Computed values

Formula  Symmetry  Method  Formation energy per atom [eV per atom]
ScPuI4  P2/m  r2SCAN+rVV10  -1.32